When SmZn3 (Pnma) is calculated with GGA-PBE (remark: 4f moments left out), the net magnetic moment μ is 0.0 Bohr magnetons per atom. When Al1 O4 V1 (P-1) is calculated with GGA-PBEsol, the net magnetic moment μ is 0.0 Bohr magnetons per atom.